Q: What does r2SCAN+D3(BJ) give for C12H14Ru (space group P212121) (at 4.5 GPa)?
A: The minimum optical phonon frequency ω_min at the Γ point (imaginary modes negative) is 54.59 cm-1.

Task: estimate the DFT-PBEsol result for Lu2ScAlO6 (space group C2/m) (+1.5% uniaxial strain along [010]).
Answer: minimum optical phonon frequency ω_min at the Γ point (imaginary modes negative) -63.01 cm-1, ⟨ε∞⟩ 4.527 and polarization-averaged long-wavelength refractive index 2.128

Task: estimate the GFN1-xTB (tight binding) result for ordered WTe0.25S1.75 (space group R3m) (remark: doubtful: it relaxed to a cell whose proportions differ from the given one's by over 8%).
Answer: minimum optical phonon frequency ω_min at the Γ point (imaginary modes negative) 102.0 cm-1

Task: estimate the CHGNet 0.3.0+D3(BJ) (machine-learned potential) result for CO2 (space group Pbcn) (at 3 GPa).
Answer: minimum optical phonon frequency ω_min at the Γ point (imaginary modes negative) 32.40 cm-1

Task: estimate the SevenNet-l3i5 (machine-learned potential) result for Sc3TiO (space group Pm-3m) (remark: not the ground state).
Answer: minimum optical phonon frequency ω_min at the Γ point (imaginary modes negative) 134.2 cm-1

Q: What does SevenNet-0 (machine-learned potential) give for Pd9InSn2 (space group P4/mmm)?
A: The minimum optical phonon frequency ω_min at the Γ point (imaginary modes negative) is 52.78 cm-1.

Q: What does DFT (r2SCAN) give for IrInF6 (space group R-3m)?
A: The minimum optical phonon frequency ω_min at the Γ point (imaginary modes negative) is -45.48 cm-1.

Q: What does SevenNet-l3i5 (machine-learned potential) give for Pb2Zr3O8 (space group C2/m)?
A: The minimum optical phonon frequency ω_min at the Γ point (imaginary modes negative) is 63.17 cm-1.

Q: What does DFT-PBEsol give for Sc2CuAl3 (space group P3m1)?
A: The minimum optical phonon frequency ω_min at the Γ point (imaginary modes negative) is 79.08 cm-1.

Task: estimate the SevenNet-0 (machine-learned potential) result for Ga2Si2Se7 (space group C2/m).
Answer: minimum optical phonon frequency ω_min at the Γ point (imaginary modes negative) -47.06 cm-1

Q: What does PET-OMat-S (machine-learned potential) give for TiTaCo4Ir2 (space group Pmm2)?
A: The minimum optical phonon frequency ω_min at the Γ point (imaginary modes negative) is 117.5 cm-1.

Q: What does DFT-PBEsol give for hcp Cd (space group P63/mmc) (at 1.5 GPa)?
A: The minimum optical phonon frequency ω_min at the Γ point (imaginary modes negative) is 44.25 cm-1.

Q: What does DFT-PBEsol give for Hg2Mg5S7 (space group I-4m2)?
A: The minimum optical phonon frequency ω_min at the Γ point (imaginary modes negative) is 23.03 cm-1.

Task: estimate the PET-MAD-S 1.6+D3(BJ) (machine-learned potential) result for InB3N4 (space group Imm2).
Answer: minimum optical phonon frequency ω_min at the Γ point (imaginary modes negative) -322.7 cm-1

Task: estimate the MACE-MPA-0 (machine-learned potential) result for Cu2PbGeS2Se2 (space group C2).
Answer: minimum optical phonon frequency ω_min at the Γ point (imaginary modes negative) 33.32 cm-1

Task: estimate the DFT (r2SCAN) result for Nb6Pt7 (space group R-3m).
Answer: minimum optical phonon frequency ω_min at the Γ point (imaginary modes negative) 21.87 cm-1

Q: What does DFT (LDA) give for Ir4N (space group Pm-3m)?
A: The minimum optical phonon frequency ω_min at the Γ point (imaginary modes negative) is -314.8 cm-1.

Task: estimate the DFT-PBEsol result for NbMoMgC (space group P-3m1).
Answer: minimum optical phonon frequency ω_min at the Γ point (imaginary modes negative) 58.14 cm-1

Q: What does PET-MAD-S 1.6 (machine-learned potential) give for V4ZrC4 (space group I4/m)?
A: The minimum optical phonon frequency ω_min at the Γ point (imaginary modes negative) is 132.0 cm-1.

Task: estimate the DFT (LDA) result for Y2TeS (space group R3m).
Answer: minimum optical phonon frequency ω_min at the Γ point (imaginary modes negative) 132.1 cm-1

Task: estimate the PET-OMat-S (machine-learned potential) result for Co2Ni3 (space group Immm).
Answer: minimum optical phonon frequency ω_min at the Γ point (imaginary modes negative) 125.8 cm-1

Q: What does SevenNet-l3i5 (machine-learned potential) give for Ca2MgSi2Se7 (space group P-421m)?
A: The minimum optical phonon frequency ω_min at the Γ point (imaginary modes negative) is 16.91 cm-1.

Q: What does SevenNet-l3i5 (machine-learned potential) give for NbCo6Mo (space group P4/mmm)?
A: The minimum optical phonon frequency ω_min at the Γ point (imaginary modes negative) is 29.54 cm-1.

Task: estimate the DFT (LDA) result for BaSrHg2P2 (space group P-3m1).
Answer: minimum optical phonon frequency ω_min at the Γ point (imaginary modes negative) 56.02 cm-1